crystal	system	functional	remark	result
Mo(110), with half a layer of O in threefold hollows (2×1), then modified (added F: 3.6 per nm²)	recoil ejection of F from the surface, kick along the outward normal to the F atom, which has 3 F-Mo bonds to the surface and is outermost, 1.12 nm² cell at 0 K	r2SCAN molecular dynamics	not checked against measurements	outward kinetic energy left to the F once it has escaped (estimated after a recoil of 5.296 eV) 0.19 eV; outward kinetic energy left to the F once it has escaped (estimated after a recoil of 7.229 eV) 2.16 eV
near-interface O vacancy complexed with 2 F atoms at a-Al2O3/β-Ga2O3(-201)	0.7 Å into the amorphous Al2O3 from interface 2	r²SCAN	one site in one model; includes a wider rearrangement of the stack; not checked against measurements	binding energy (positive if bound) relative to 2 separate atoms of interstitial F 4.5 Å into the β-Ga2O3 (Fermi level at the CBM of β-Ga2O3) 6.63 eV
reaction TaH(Cp)* → TaH* + (Cp)* on N-terminated ε-TaN(10-11)	-	harmonic transition-state theory on RPBE//rev-vdW-DF2	a much lower path may exist; only an estimate, as no saddle converged	log10 of the forward rate constant in s⁻¹ (200 °C) -11.5; log10 of the forward rate constant in s⁻¹ (300 °C) -7.2; log10 of the forward rate constant in s⁻¹ (400 °C) -4.2; log10 of the backward rate constant in s⁻¹ (300 °C, per site at unit coverages) 8.9
pristine rutile SnO2(110)	reaction Sn(tfac)3* + Htfac(g) → Sn(tfac)4* + H* (on O) (tfac = trifluoroacetylacetonate) at a top Sn atom (originally bonded to 5 O), 1.29 nm² cell	rev-vdW-DF2//r2SCAN+rVV10	not checked against measurements; a state may be metastable; crowded by its periodic images; sensitive to the slab's thickness	reaction energy of the ligand's uptake -0.65 eV